Calculations on the (105) surface plane of ThCr2Si2-type NdIr2Si2 with DFT-r2SCAN yield a work function of 3.85 eV.

Calculations on the (100) surface plane of Al3 Fe2 Si3 (#14) (spin polarisation off) with DFT-r2SCAN yield a work function of 4.35 eV.

With DFT-r2SCAN, we obtain for the (10-1) surface of Co3Sn4 (C2/m) a work function of 4.37 eV.

With DFT-r2SCAN, we obtain for the (211) surface plane of Fe1 Mn3 Nb4 (#229) a work function of 4.00 eV.